DFT results

With DD-PBE0 on HSE06 geometries, we obtain for Al on Si's site next to Be on Si's site in 4H-SiC [P63mc] (4H polytype, charge -1, spin 1, on the hexagonal site of Si and the hexagonal site of Si, about C1 symmetry, nucleus: C with 3 Si at 1.86 to 1.88 Å and 1 Be at 1.90 Å, 3.2 Å from the atom with the most spin) (remark: the ground state is unsure) an isotropic ¹³C hyperfine coupling a of 23.0 MHz, an axial ¹³C hyperfine coupling b (A∥ = a + 2b) of 10.8 MHz and a net spin on the atom (in its Voronoi cell) of 0.242 electrons. Calculations on Cr at a substitutional site in cubic diamond (C) (charge -1, spin 1/2, about D2d symmetry, nucleus: C with 4 C at 1.52 to 1.54 Å, 5.05 Å from the atom with the most spin, mean of 4 alike) with r2SCAN on HSE06 geometries (remark: in a test radical the isotropic part was over 25% off the all-electron value) yield an isotropic ¹³C hyperfine coupling a of 1.84 MHz and an axial ¹³C hyperfine coupling b (A∥ = a + 2b) of 0.14 MHz.